Calculations on a surface Pd atom (bonded to H and 9 Pd, and to Cl of the adsorbate; 0.1 Å above the adsorbate-free surface's top heavy atom) beside reacted HCl (split into Cl (on Pd) and H (on Pd)) on bare Pd(111) (coverage 0.95 per nm²) with r²SCAN ΔSCF on r²SCAN+rVV10 geometries (remark: other products may be lower) yield a Pd 3d5/2 binding energy (referenced to the Fermi level, calibrated to one measured line) of 335.11 eV, a XPS chemical shift of Pd 3d5/2 from the substrate component of 0.03 eV, an initial-state part of BE(Pd 3d5/2) − BE(substrate Pd 3d5/2) of -0.16 eV and a Pd 3d5/2 core-level shift from the substrate line (final-state part only) of 0.19 eV.